| crystal | case | theory | remark | length of the new Co-H bond in the product [Å] |
|---|---|---|---|---|
| methylated amorphous SiO2 (a model of SiOCH), with 2.8 Si-CH3 and 1.4 OH per nm², carrying the product of O-H* + CoCp2 → O-Co(C5H5)* + CpH | reaction Co(C5H5)* + H2 → CoH* + CpH, cell footprint 1.45 nm² | r2SCAN+rVV10 | one patch of a glass that a learned potential made; the precursor's own reaction is doubtful; the slab may have a lower form | 1.54 |
| amorphous HfO2 with 6.7 OH per nm², carrying the product of O-H* + CoCp2 → O-Co(C5H5)* + CpH | reaction Co(C5H5)* + H2 → CoH* + CpH, 1.19 nm² cell | r2SCAN+rVV10 | one patch of a glass that a learned potential made; the precursor's own reaction is doubtful; the reference surface relaxed to a lower form | 1.55 |